Simulation summary

La2Ir2Ge2C (space group No. 12)
functional: r2SCAN
dNN(Ir–C): 1.88 angstrom
dNN(Ir–Ge): 2.50 angstrom
dNN(La–C): 2.80 angstrom

PbGe3Se4 (space group Pm)
functional: r2SCAN+rVV10
dNN(Ge–Se): 2.50 angstrom
dNN(Pb–Se): 2.86 angstrom

La4InSnN (space group No. 63)
functional: r2SCAN
dNN(La–N): 2.51 angstrom
dNN(La–Sn): 3.24 angstrom
dNN(La–In): 3.41 angstrom

Ba3LaTc2O9 (space group No. 194)
functional: r2SCAN
dNN(Tc–O): 1.92 angstrom
dNN(La–O): 2.36 angstrom
dNN(Ba–O): 2.75 angstrom

CsPO2N2H4 (space group No. 96)
functional: r2SCAN
dNN(N–H): 1.02 angstrom
dNN(P–O): 1.51 angstrom
dNN(Cs–O): 3.12 angstrom

BaAg2TiF8 (space group P2/m)
functional: r2SCAN
dNN(Ti–F): 1.87 angstrom
dNN(Ag–F): 2.37 angstrom
dNN(Ba–F): 2.61 angstrom

CsV2I8 (space group No. 2)
functional: r2SCAN+U+rVV10
dNN(V–I): 2.55 angstrom
dNN(Cs–I): 4.06 angstrom

ReH2Br6 (space group P21/c)
functional: r2SCAN+rVV10
dNN(H–Br): 1.68 angstrom
dNN(Re–Br): 2.46 angstrom